* LiVBr4 (P2/m), spins 120° spiral: LDA magnetization M 0.00 Bohr magnetons per atom
* Cs4RbKBi2 (No. 187): HSE06 average volume per atom 55.0 Å³/atom
* Co4Ni3Cu (No. 10), uniaxial [010] strain of -1%: SevenNet-l3i5 (machine-learned potential) energy relative to the unstrained structure 0.955 meV atom⁻¹, uniaxial tensile stress (negative in compression) -2.835 GPa
* LiSr2AuO4 (No. 123), +2% (001) biaxial strain, out-of-plane dimension fixed: mBJ directional harmonic mean hole mass ⟨1/m_h*⟩⁻¹ 1.606 mₑ
* SrCuO2 (Cmcm), -1% uniaxial strain along [010]: r²SCAN+rVV10 magnetization M 0.25 Bohr magnetons per atom
* Rb2AuRhF6 (No. 225): PBEsol ΔE_f -1.81 eV/atom
* TlCu3Se2 (No. 12), biaxial ε_∥ = -1.5%, (001) plane: HSE06 calculated VBM–CBM gap 0.83 eV
* InSbS3 (No. 36): r²SCAN+D3(BJ) average volume per atom 23.7 Å³/atom
* AuCd-type MoPt: PBEsol S-wave velocity of the polycrystalline material 3.112 km/s, Debye temperature from elastic constants 419.7 K
* ordered HgS0.2Te0.8 (No. 44): HSE06 calculated VBM–CBM gap 0.00 eV
* Pb3SnS2Se2 (No. 25), uniaxial [100] strain of +0.5%: HSEsol calculated minimum vertical band gap 0.298 eV
* fergusonite LuTaO4 (No. 15), biaxial ε_∥ = -0.5%, (001) plane: HSE06 electron effective mass 1.43 mₑ